Simulation summary

crystal & space group & functional & remark & transverse speed of sound in a polycrystal [km/s] & elastic Debye temperature [K] \\
\hline
Pt₆CuAgZn & #42 & MACE-MPA-0 (machine-learned potential) & - & 1.918 & 259.1 \\
In₃Se₃S & #166 & PET-MAD-S 1.6 (machine-learned potential) & - & 1.665 & 187.0 \\
MoAl₂Cu₃ & #5 & EAM (force field) & doubtful: it relaxed to a cell whose proportions differ from the given one's by over 8% & 1.977 & 271.4 \\
NaLiMgCoF6 & R3 & PBEsol & - & 3.145 & 469.7 \\
CsPbInBrCl₅ & #1 & SevenNet-l3i5 (machine-learned potential) & - & 1.067 & 104.1 \\
Ti₈Mo₄Ni₃Rh & #221 & PET-OMat-S (machine-learned potential) & - & 3.090 & 420.3 \\
Ca₃MgMo₄O₁₆ & #5 & MACE-MPA-0 (machine-learned potential) & - & 2.373 & 339.9 \\
HfZrTiNi₄As₃P & #6 & SevenNet-0 (machine-learned potential) & - & 2.257 & 304.0 \\
Fe3Pd5 & P4/mmm & PBEsol & - & 2.774 & 387.5 \\
SbAsP₆ & #146 & PBEsol & - & 2.113 & 256.6 \\
MgYPd₅AsP & #99 & MACE-MPA-0 (machine-learned potential) & - & 1.989 & 261.6 \\
PtCoGe & #156 & PBEsol & - & 1.734 & 245.3 \\
K₂MgZrSe₂S₂ & #10 & r2SCAN & - & 2.835 & 321.7 \\
Ca6SeTe4S & C2/m & PET-OMat-S (machine-learned potential) & - & 2.563 & 272.0 \\
BaSrLa2CoTe2O12 & R3 & r2SCAN & - & 2.853 & 398.7 \\
CsK5H4F2 & C2/m & PET-MAD-S 1.6 (machine-learned potential) & - & 2.318 & 271.5 \\
LaTl₂BiSe₄ & #10 & PBEsol & - & 1.667 & 178.3 \\
Mg₇ZnSeTe₇ & #25 & r2SCAN & - & 1.966 & 206.6 \\
Y₈Si₃Ge₅O₂₈ & #1 & SevenNet-0+D3(BJ) (machine-learned potential) & - & 3.429 & 487.8 \\
SrScAgSSe₂ & #63 & PBEsol & - & 2.449 & 289.0 \\
RuRh₃Co₂ & #156 & PBEsol & - & 3.313 & 473.7 \\
ZrVMoGe₂ & #26 & r2SCAN & - & 3.409 & 446.5 \\
Fe₂IrAl₃ & #123 & PBEsol & - & 3.789 & 545.0 \\
PtCo₂NiGe₄ & #6 & PET-OMat-S (machine-learned potential) & - & 2.444 & 336.1 \\